Computed values

When the recoil ejection of AlCl from the surface of initially bare Al(111), then modified (added Cl: 10.9 per nm²) (kick along the outward normal to the group fragment of 1 Al and 1 Cl as a whole with ligands that it shared with its neighbours, which has 7 Al-Al and 1 Cl-Al bonds to the surface and whose Al lies 5.66 Å below the highest atom, 0.83 nm² cell at 0 K, one trajectory after a recoil of 3.125 eV) is calculated with r²SCAN molecular dynamics, the force pulling the fragment of 1 Al and 1 Cl back (at 192.46 fs) is 0.34 eV/Å, the force pulling the fragment of 1 Al and 1 Cl back (at 254.79 fs) is -0.03 eV/Å, the force pulling the fragment of 1 Al and 1 Cl back (at 317.13 fs) is -0.14 eV/Å, the force pulling the fragment of 1 Al and 1 Cl back (at 367.77 fs) is -0.03 eV/Å, the force pulling the fragment of 1 Al and 1 Cl back (at 418.42 fs) is 0.02 eV/Å and the force pulling the fragment of 1 Al and 1 Cl back (at 472.96 fs) is -0.01 eV/Å.